Calculated properties

DFT-r2SCAN run on KGa2Mo6N9 [#187] finished: density = 7.75 g/cm³, energy above competing phases = 214 meV/atom, cohesive energy = 5.00 eV/atom, states at Fermi level = 0.28 per eV per atom
r²SCAN+rVV10 run on RhSbSe [P213] finished: density = 8.46 g/cm³, energy above competing phases = -133 meV/atom, cohesive energy = 4.42 eV/atom; vs experiment: density = 8.56 g/cm³ (pyrite type, 298 K, ordered, X-ray density)
r²SCAN+rVV10 run on KNaTe [Pnma] finished: density = 3.16 g/cm³, energy above competing phases = -53 meV/atom, cohesive energy = 2.73 eV/atom
DFT-r2SCAN run on Sc3PbB5 [R-3m] finished: density = 5.65 g/cm³, energy above competing phases = 67 meV/atom, cohesive energy = 5.84 eV/atom, states at Fermi level = 0.47 per eV per atom
DFT-r2SCAN run on La2Be2O5 [C2/c] finished: density = 6.06 g/cm³, energy above competing phases = 11 meV/atom, cohesive energy = 6.64 eV/atom; vs experiment: density = 6.061 g/cm³ (monoclinic, single crystal)
r²SCAN+rVV10 run on Ba2NF [R-3m] finished: density = 5.68 g/cm³, energy above competing phases = -16 meV/atom, cohesive energy = 4.56 eV/atom
r²SCAN+rVV10 run on Mg3GeTe [#25] finished: density = 3.43 g/cm³, cohesive energy = 2.97 eV/atom
DFT-r2SCAN run on Mn3Si [#225] finished: density = 7.12 g/cm³, energy above competing phases = 80 meV/atom, cohesive energy = 3.79 eV/atom, states at Fermi level = 0.52 per eV per atom; vs experiment: density = 6.71 g/cm³ (low temperature form, pycnometry)
DFT-r2SCAN run on Sc2CSe [R-3m] finished: density = 4.60 g/cm³, energy above competing phases = 7 meV/atom, cohesive energy = 5.93 eV/atom, states at Fermi level = 0.05 per eV per atom
DFT-r2SCAN run on Pd3As4P2 [#29] finished: density = 6.99 g/cm³, energy above competing phases = 67 meV/atom, cohesive energy = 3.72 eV/atom, states at Fermi level = 0.21 per eV per atom
DFT-r2SCAN run on Zr4O [#194] finished: density = 6.60 g/cm³, energy above competing phases = 77 meV/atom, cohesive energy = 6.26 eV/atom, states at Fermi level = 0.66 per eV per atom
DFT-r2SCAN run on MnPt5 [#65] finished: density = 18.89 g/cm³, energy above competing phases = -4 meV/atom, cohesive energy = 5.63 eV/atom, states at Fermi level = 0.77 per eV per atom